Simulation summary

SrPd2Sn2 (space group P4/nmm) / SCAN+rVV10 / volume: 22.7 Å³/atom